First-principles data

Calculations on the reaction O-Co(C5H5)* + NH3 → O-Co(NH2)* + CpH (co-reactant's ligand exchange; following O-H* + CoCp2 → O-Co(C5H5)* + CpH; the grafted Co is bonded to one O and one OH of the surface) on α-cristobalite SiO2(101) with 4.9 Q3 silanols (single Si-OH) per nm² (1.63 nm² slab cell) with transition-state theory on r2SCAN+rVV10 (remark: this method missed its lab check on barriers; a spin crossing wasn't calculated; the products lie above the transition state; the reference surface isn't in its lowest form) yield a common logarithm of the rate constant in s⁻¹ for the adsorbed reactant to cross the barrier at 100 °C of -9.6, a common logarithm of the rate constant in s⁻¹ for the adsorbed reactant to cross the barrier at 200 °C of -5.2, a common logarithm of the rate constant in s⁻¹ for the adsorbed reactant to cross the barrier at 300 °C of -2.3 and a common logarithm of the rate constant in s⁻¹ for the adsorbed reactant to cross the barrier at 400 °C of -0.3.